Compound & System & Theory & Remark & Bond length F-Hf (to the surface) [Å] & Height above the adsorbate-free surface's top heavy atom [Å] \\
\hline
HfO2(-111) (monoclinic, clean surface) & F atom (bonded to Hf of the surface) of reacted SiMe3F (split into C3H9Si (on O) and F (on Hf)), at a coverage of 0.76/nm² & r²SCAN+rVV10 & other products may be lower & 2.02 & 0.4 \\